TlF(201) surface (Pbcm), terminated by Tl over F, from the bulk band edges / HSE / valence band maximum below the vacuum level: 6.17 eV
CdGa4Sb4Se (R3m), (11-20) surface, ending in CdGa4Sb4Se over CdGa4Sb4Se, from the bulk band edges / r2SCAN+rVV10 / valence band maximum below the vacuum level: 4.72 eV
BaCoN3(001) surface (C2/m), terminated by N over N, from the bulk band edges / r²SCAN / valence band maximum below the vacuum level: 4.28 eV
Cs2Al2As2O7(010) surface (Imm2), terminated by half a plane of Cs2O over AlO, from the bulk band edges / HSE / valence band maximum below the vacuum level: 5.39 eV
Pr3WO6(BO3) (P63), (10-10) facet, terminated by 2 O over O, from the bulk band edges / HSE (remark: 4f levels left out) / valence band maximum below the vacuum level: 8.31 eV
Ca2PdO4 (Pbam), (110) surface, ending in Ca over O and O, from the bulk band edges / HSE / valence band maximum below the vacuum level: 4.53 eV
AgBiF4(110) surface (I41/amd), terminated by 2 F over AgBi, from the bulk band edges / HSE / valence band maximum below the vacuum level: 6.87 eV
Si2BAs(001) surface (I-42d), terminated by 2 Si over BAs, from the bulk band edges / r²SCAN / valence band maximum below the vacuum level: 5.05 eV